tetragonal double perovskite GaSr2SbO6
functional: r2SCAN
mass per unit volume: 6.30 g/cm³
E_compound − E_competing phases: -13 meV/atom
cohesive energy (E_coh): 5.07 eV per atom
observed: density = 6.22 g/cm³ (tetragonal)

Li12Zn3Al3Sn2 in R3m, no spin
functional: r2SCAN
cell volume per atom: 15.8 Å³ per atom

lutetium indium fluoride (LuInF6) in R-3
functional: HSE06
calculated min. direct gap: 8.13 eV

hafnium sulfide (Hf3S4) in Pm-3m
functional: r2SCAN
magnetization M: 0.00 μB per atom